First-principles data

unsupported (001) nanosheet comprising 6 cationic layers of t-ZrO$_{2}$ (P42/nmc), indexed on a 3.6 × 3.6 × 5.2 Å cell, with 1 × (O replaced by NH) on each face per 26 Å² cell
functional: one-shot HSE06 on r2SCAN+rVV10 orbitals and geometries
remark: not checked against measurements; sensitive to the arrangement of H
change in ionization potential relative to the bare film (from the bulk VBM, averaged over both surfaces): -0.98 eV